When a Zn-for-In substitution (next to 12 Cu, 3 Hf and 1 In) in In<sub>3</sub>Cu<sub>8</sub>Hf [Cm] (1 in 9) is calculated with r2SCAN meta-GGA, the a is 8.565 Å, the lattice parameter b is 4.944 Å, the unit-cell parameter c is 8.618 Å, the mean dopant–neighbour distance over the 16 closest atoms is 2.892 Å and the atomic volume change ΔΩ/Ω<sub>0</sub> is -1.093 %.
When a neutral missing Al atom in Al<sub>3</sub>PdCo<sub>2</sub>Zr<sub>3</sub> [P31m] (27-atom cell, from the pure elements) is calculated with HSE06 hybrid DFT (remark: doubtful: it includes the strain energy of another functional's geometry), the formation energy E<sub>f</sub> is 2.69 eV.
When a Ga<sub>3</sub>Co<sub>7</sub>(110) slab [C2/m] (7.6 Å film) is calculated with HSE06 hybrid DFT, the electronic DOS in a window of about ±0.2 eV centered on the Fermi energy is 0.206 states/eV per atom, the spin polarization near E<sub>F</sub> is 23.80 % and the maximum site-projected spin moment is 2.142 μB.
When a neutral Rh-on-Ir antisite in Ir4Rh5 [I4/mmm] (27-atom cell) is calculated with r2SCAN meta-GGA, the mean outward displacement of first-shell atoms from the defect site is 0.005 Å and the maximum host-atom displacement Δr<sub>max</sub> is 0.012 Å.
When LaUW2B8 [Amm2] is calculated with HSE06 hybrid DFT (remark: doubtful: it includes the strain energy of another functional's geometry), the enthalpy of mixing ΔH<sub>mix</sub> from the Cmmm end members UWB<sub>4</sub> and LaWB<sub>4</sub> is 26.01 meV atom⁻¹.
When a Cu-for-Sn substitution in Ruddlesden-Popper barium orthostannate (1 in 5) is calculated with DFT (PBEsol), the net spin magnetic moment per cell is 1 μB and the maximum site-projected spin moment is 0.392 μB.
When a NiCaAsN(100) slab [P4/nmm] (3.7 Å film) is calculated with r2SCAN meta-GGA, the surface energy per unit area is 1.07 J/m².
We ran HSE06+D3(BJ) on AsOF [P2<sub>1</sub>] and found that its calculated largest spacing between adjacent energy levels near the Fermi level is 5.391 eV and its calculated energy separation between the highest filled and lowest empty states is 5.391 eV.
We ran r2SCAN meta-GGA on Cu11Sb3 [Pm] and found that its a is 4.865 Å, its lattice parameter b is 4.213 Å and its unit-cell parameter c is 9.875 Å.
We ran DFT (PBEsol) on rhombohedral Ga<sub>3</sub>Pu and found that its a is 6.007 Å and its unit-cell parameter c is 28.20 Å. In experiments on Ga3Pu (R-3m), a = 6.178, c = 28.031 Å (β).
When the (001) surface of CsRb4Br5 [Immm] (12.2 Å film) is calculated with HSE12s, the calculated E<sub>g</sub>^dir is 4.855 eV.
When an As-for-Te substitution (site 1 of 4) in ordered Cd<sub>0.625</sub>Hg<sub>0.375</sub>Se<sub>0.5</sub>Te<sub>0.5</sub> [Pm] (1 in 8) is calculated with DFT (PBEsol), the substitution energy E<sub>sub</sub> is 1.38 eV.